Simulation summary

When Ag2 Cu3 Sn1 (Amm2, orthorhombic) (+2.4% uniaxial strain along [100]) is calculated with DFT (r2SCAN), the electronic density of states near the Fermi level (within about 0.2 eV) is 0.282 states/eV per atom, the strain-induced change in total energy is 1.604 meV per atom and the uniaxial stress σ (positive in tension) is 1.132 GPa. We ran rev-vdW-DF2 on AlGeSb (P-3m1) (on the lattice of GaGeSb) and found that its electronic density of states near the Fermi level (within about 0.2 eV) is 0.075 states/eV per atom. When Al1 Rh2 Ti1 (P4/mmm, tetragonal) is calculated with BLYP, the electronic density of states near the Fermi level (within about 0.2 eV) is 0.744 states/eV per atom and the Fermi-surface average of vF is 3.057 10⁵ m/s. When Co2IrPd (P21/m) is calculated with DFT (PBEsol), the electronic density of states near the Fermi level (within about 0.2 eV) is 1.214 states/eV per atom, the spin polarisation in the vicinity of the Fermi level is -19.37 % and the maximum atom-resolved spin moment is 1.844 Bohr magnetons. We ran HSE06+D3(BJ) on 1T-MoS2 and found that its electronic density of states near the Fermi level (within about 0.2 eV) is 0.270 states/eV per atom and its Fermi-surface average of vF is 5.611 10⁵ m/s. When Hf2TiSSe5 (P3m1) (+0.5% biaxial strain in the (0001) plane) is calculated with DFT (LDA), the electronic density of states near the Fermi level (within about 0.2 eV) is 0.115 states/eV per atom. We ran TPSS on Bi2 F2 O1 Sr2 Ti2 (I4/mmm, tetragonal) and found that its electronic density of states near the Fermi level (within about 0.2 eV) is 0.408 states/eV per atom. We ran DFT (PBEsol) on MgCd2SnO4 (Imm2) (at 5 GPa) and found that its electronic density of states near the Fermi level (within about 0.2 eV) is 0.086 states/eV per atom.